Relaxed structures from a DFT study of these cases:
- interstitial S in Ni3Al (Pm-3m)
- a neutral Al vacancy in Ni3Al (Pm-3m)
- S trapped at a vacancy of Al in Ni3Al (Pm-3m)
- a neutral Ni vacancy in Ni3Al (Pm-3m)
- S trapped at a vacancy of Ni in Ni3Al (Pm-3m)
- S migration by the interstitial mechanism in Ni3Al (Pm-3m)

They can include metastable forms, forms that only their symmetry keeps from distorting, and reference structures, such as a clean host or a free molecule. Many lattices were held, and may come from another functional. Learned potentials proposed many of the starting structures, and made any amorphous part.

A supercell (27 Al, 81 Ni and 1 S atoms), relaxed in r2SCAN:
109
Lattice="10.5702 0 0 0 10.5702 0 0 0 10.5702" pbc="T T T"
S 1.772 1.766 1.773
Ni 3.766 1.76 1.76
Ni 7.043 1.761 1.762
Ni 10.345 1.758 1.759
Ni 5.321 3.562 1.763
Ni 8.773 3.558 1.763
Ni 1.758 3.761 1.76
Ni 3.561 5.319 1.763
Ni 7.046 5.305 1.763
Ni 10.529 5.321 1.763
Ni 1.76 7.044 1.762
Ni 5.305 7.045 1.763
Ni 8.785 7.045 1.763
Ni 3.558 8.773 1.762
Ni 7.045 8.786 1.763
Ni 10.529 8.77 1.763
Ni 1.756 10.34 1.758
Ni 5.321 10.528 1.763
Ni 8.772 10.531 1.763
Al 7.046 3.537 3.539
Ni 5.305 5.305 3.538
Ni 8.786 5.305 3.539
Al 3.537 7.046 3.538
Al 7.045 7.046 3.537
Al 10.555 7.046 3.539
Ni 5.305 8.786 3.539
Ni 8.786 8.786 3.539
Al 7.046 10.555 3.539
Ni 5.321 1.761 3.564
Ni 8.773 1.761 3.56
Al 3.582 3.582 3.584
Al 10.509 3.582 3.584
Ni 1.761 5.32 3.563
Ni 1.761 8.772 3.56
Al 3.582 10.51 3.583
Al 10.509 10.509 3.584
Ni 1.757 1.76 3.766
Ni 3.562 1.761 5.322
Ni 7.046 1.762 5.307
Ni 10.527 1.761 5.324
Ni 5.305 3.537 5.307
Ni 8.786 3.537 5.307
Ni 1.761 3.562 5.323
Ni 3.537 5.305 5.306
Ni 7.045 5.296 5.297
Ni 10.557 5.305 5.307
Ni 1.762 7.045 5.307
Ni 5.296 7.045 5.297
Ni 8.796 7.045 5.297
Ni 3.537 8.786 5.306
Ni 7.045 8.796 5.297
Ni 10.557 8.786 5.307
Ni 1.761 10.528 5.323
Ni 5.305 10.557 5.307
Ni 8.786 10.557 5.307
Ni 1.76 1.76 7.045
Ni 5.305 1.762 7.047
Ni 8.785 1.762 7.048
Al 3.537 3.537 7.048
Al 7.046 3.535 7.048
Al 10.555 3.538 7.048
Ni 1.762 5.305 7.048
Ni 5.296 5.296 7.047
Ni 8.796 5.296 7.047
Al 3.535 7.046 7.047
Al 7.046 7.046 7.048
Al 10.558 7.046 7.048
Ni 1.762 8.785 7.047
Ni 5.296 8.796 7.047
Ni 8.796 8.796 7.047
Al 3.537 10.555 7.048
Al 7.045 10.558 7.048
Al 10.555 10.555 7.048
Ni 3.558 1.761 8.774
Ni 7.046 1.762 8.787
Ni 10.531 1.761 8.773
Ni 5.305 3.537 8.788
Ni 8.786 3.538 8.788
Ni 1.761 3.558 8.774
Ni 3.537 5.305 8.788
Ni 7.045 5.296 8.798
Ni 10.557 5.305 8.788
Ni 1.762 7.045 8.787
Ni 5.296 7.045 8.798
Ni 8.796 7.045 8.798
Ni 3.538 8.786 8.788
Ni 7.045 8.796 8.798
Ni 10.556 8.786 8.788
Ni 1.761 10.531 8.773
Ni 5.305 10.557 8.788
Ni 8.786 10.557 8.788
Ni 1.757 1.759 10.346
Ni 5.322 1.761 10.529
Ni 8.771 1.761 10.533
Al 3.582 3.582 10.511
Al 10.51 3.582 10.511
Ni 1.761 5.321 10.531
Ni 1.761 8.771 10.532
Al 3.582 10.509 10.511
Al 10.508 10.509 10.51
Al 7.046 3.538 10.557
Ni 5.305 5.305 10.559
Ni 8.786 5.305 10.559
Al 3.537 7.046 10.557
Al 7.045 7.046 10.56
Al 10.555 7.045 10.557
Ni 5.305 8.786 10.559
Ni 8.786 8.786 10.558
Al 7.046 10.555 10.557

A supercell (26 Al, 81 Ni and 1 S atoms), relaxed in r2SCAN:
108
Lattice="10.5702 0 0 0 10.5702 0 0 0 10.5702" pbc="T T T"
Al 3.559 -0.001 0
Ni 1.813 1.762 0
Ni 5.282 1.774 0
Ni 8.789 1.772 0
Al 0.014 3.541 0
Al 3.526 3.527 0
Al 7.032 3.539 0
Ni 1.769 5.284 0
Ni 5.281 5.284 0
Ni 8.812 5.284 0
Al 0.014 7.027 0
Al 3.526 7.041 0
Al 7.031 7.028 0
Ni 1.812 8.807 0
Ni 5.282 8.794 0
Ni 8.787 8.794 0
Al 6.983 10.569 0
S 10.152 10.566 0.001
Ni 0.024 1.714 1.717
Ni 0.024 8.855 1.716
Ni 1.815 -0.001 1.768
Ni 5.282 -0.001 1.776
Ni 3.535 1.767 1.768
Ni 7.042 1.762 1.763
Ni 1.756 3.513 1.757
Ni 5.286 3.53 1.771
Ni 8.818 3.51 1.751
Ni 0.002 5.284 1.762
Ni 3.52 5.284 1.766
Ni 7.058 5.284 1.77
Ni 5.286 7.038 1.771
Ni 1.756 7.055 1.757
Ni 8.817 7.057 1.751
Ni 3.534 8.802 1.768
Ni 7.041 8.806 1.763
Ni 8.787 10.569 1.775
Al 0.014 -0.001 3.544
Al 3.527 -0.001 3.53
Al 7.031 -0.001 3.541
Ni 1.756 1.757 3.516
Ni 5.286 1.771 3.531
Ni 8.817 1.75 3.512
Al 0.001 3.508 3.509
Al 3.517 3.526 3.527
Al 7.057 3.524 3.525
Ni 1.755 5.284 3.523
Ni 5.288 5.284 3.529
Ni 8.819 5.284 3.52
Al 3.517 7.042 3.527
Al 7.057 7.044 3.525
Al 0.001 7.06 3.509
Ni 1.756 8.811 3.516
Ni 5.286 8.798 3.531
Ni 8.817 8.818 3.512
Ni 1.77 -0.001 5.285
Ni 5.282 -0.001 5.285
Ni 8.811 -0.001 5.285
Ni 0.001 1.762 5.285
Ni 3.52 1.766 5.285
Ni 7.058 1.77 5.285
Ni 1.756 3.522 5.285
Ni 5.289 3.528 5.285
Ni 8.819 3.519 5.285
Ni 0.003 5.284 5.286
Ni 3.52 5.284 5.285
Ni 7.057 5.284 5.285
Ni 1.756 7.046 5.285
Ni 5.288 7.04 5.285
Ni 8.819 7.049 5.285
Ni 0.001 8.807 5.285
Ni 3.52 8.802 5.285
Ni 7.057 8.799 5.285
Al 0.014 -0.001 7.027
Al 3.527 -0.001 7.041
Al 7.031 -0.001 7.029
Ni 5.286 1.771 7.039
Al 3.517 3.526 7.044
Al 7.057 3.524 7.045
Ni 1.755 5.284 7.048
Ni 5.288 5.284 7.042
Al 3.517 7.042 7.044
Al 7.057 7.043 7.045
Ni 5.286 8.798 7.039
Ni 1.756 1.757 7.055
Ni 8.817 1.75 7.059
Al 0.001 3.508 7.062
Ni 8.819 5.284 7.051
Al 0.001 7.06 7.061
Ni 1.756 8.811 7.055
Ni 8.816 8.818 7.058
Ni 1.815 -0.001 8.802
Ni 5.282 -0.001 8.795
Ni 3.535 1.767 8.803
Ni 7.041 1.762 8.808
Ni 1.756 3.513 8.813
Ni 5.286 3.53 8.8
Ni 8.818 3.51 8.82
Ni 0.002 5.284 8.809
Ni 3.519 5.284 8.804
Ni 7.058 5.284 8.801
Ni 5.286 7.038 8.8
Ni 1.755 7.055 8.813
Ni 8.817 7.057 8.819
Ni 3.534 8.802 8.803
Ni 7.041 8.806 8.808
Ni 8.786 10.569 8.794
Ni 0.024 1.713 8.855
Ni 0.023 8.855 8.855

A supercell (27 Al, 80 Ni and 1 S atoms), relaxed in r2SCAN:
108
Lattice="10.5702 0 0 0 10.5702 0 0 0 10.5702" pbc="T T T"
S 1.761 1.76 0.014
Ni 5.317 1.762 0.002
Ni 8.773 1.762 0.003
Al 7.046 3.542 0.003
Al 3.646 3.646 0.002
Al 10.446 3.647 0.003
Ni 1.762 5.317 0.003
Ni 5.328 5.328 0.002
Ni 8.764 5.328 0.002
Al 3.542 7.046 0.003
Al 7.046 7.046 0.003
Al 10.552 7.045 0.003
Ni 1.762 8.773 0.003
Ni 5.328 8.764 0.002
Ni 8.764 8.764 0.002
Al 3.646 10.446 0.002
Al 10.446 10.446 0.002
Al 7.045 10.552 0.003
Ni 1.761 0.006 1.672
Ni 0.006 1.761 1.673
Ni 3.515 1.762 1.672
Ni 1.761 3.515 1.672
Ni 7.045 1.762 1.779
Ni 5.296 3.527 1.775
Ni 8.796 3.528 1.774
Ni 3.528 5.296 1.775
Ni 7.045 5.289 1.792
Ni 10.567 5.296 1.774
Ni 1.762 7.045 1.78
Ni 5.289 7.045 1.793
Ni 8.804 7.045 1.792
Ni 3.528 8.796 1.774
Ni 7.045 8.804 1.792
Ni 10.566 8.796 1.774
Ni 5.296 10.567 1.774
Ni 8.795 10.566 1.774
Al 0.008 0.008 3.507
Al 3.513 0.009 3.507
Al 7.046 0.005 3.543
Ni 1.759 1.76 3.493
Ni 5.263 1.761 3.511
Ni 8.828 1.761 3.511
Al 0.009 3.513 3.507
Al 3.513 3.513 3.507
Al 7.046 3.517 3.544
Ni 1.761 5.263 3.511
Ni 5.278 5.278 3.541
Ni 8.814 5.278 3.54
Al 0.005 7.046 3.543
Al 3.517 7.046 3.544
Al 7.046 7.046 3.548
Ni 1.761 8.828 3.511
Ni 5.278 8.814 3.54
Ni 8.814 8.814 3.539
Ni 1.76 0.011 5.288
Ni 5.269 0.01 5.288
Ni 8.823 0.009 5.288
Ni 0.011 1.76 5.288
Ni 3.508 1.761 5.288
Ni 7.045 1.761 5.288
Ni 1.76 3.508 5.288
Ni 5.268 3.511 5.288
Ni 8.823 3.511 5.288
Ni 0.01 5.269 5.288
Ni 3.511 5.268 5.288
Ni 7.045 5.276 5.287
Ni 1.761 7.045 5.288
Ni 5.276 7.045 5.287
Ni 8.816 7.045 5.287
Ni 0.009 8.823 5.288
Ni 3.511 8.823 5.288
Ni 7.045 8.816 5.288
Al 7.046 0.006 7.032
Al 7.046 3.517 7.032
Ni 5.278 5.278 7.034
Ni 8.814 5.279 7.035
Al 0.006 7.046 7.032
Al 3.517 7.046 7.032
Al 7.046 7.046 7.027
Ni 5.278 8.814 7.035
Ni 8.814 8.814 7.036
Al 0.008 0.009 7.07
Al 3.513 0.009 7.07
Ni 1.759 1.76 7.084
Ni 5.263 1.761 7.066
Ni 8.828 1.761 7.066
Al 0.009 3.513 7.069
Al 3.512 3.513 7.069
Ni 1.761 5.263 7.065
Ni 1.761 8.829 7.066
Ni 7.045 1.762 8.797
Ni 5.296 3.527 8.801
Ni 8.796 3.528 8.802
Ni 3.528 5.296 8.801
Ni 7.045 5.289 8.783
Ni 10.567 5.296 8.802
Ni 1.762 7.045 8.797
Ni 5.289 7.045 8.783
Ni 8.803 7.045 8.783
Ni 3.527 8.796 8.802
Ni 7.045 8.803 8.783
Ni 10.566 8.795 8.802
Ni 5.296 10.567 8.802
Ni 8.795 10.566 8.802
Ni 1.761 0.007 8.905
Ni 0.006 1.762 8.906
Ni 3.513 1.762 8.906
Ni 1.761 3.515 8.905
